Simulation summary

1. intermetallic Ba<sub>6</sub>PtAu<sub>2</sub> (space group P2<sub>1</sub>/c): r2SCAN electric field gradient V<sub>zz</sub> at Pt -6.73 ×10²¹ V/m², (V<sub>xx</sub> − V<sub>yy</sub>)/V<sub>zz</sub> at the Pt site 0.74, electric field gradient V<sub>zz</sub> at Au -11.5 ×10²¹ V/m², (V<sub>xx</sub> − V<sub>yy</sub>)/V<sub>zz</sub> at the Au site 0.03, abs(C<sub>Q</sub>) for Au 153 MHz, highest NQR transition frequency for Au 76.4 MHz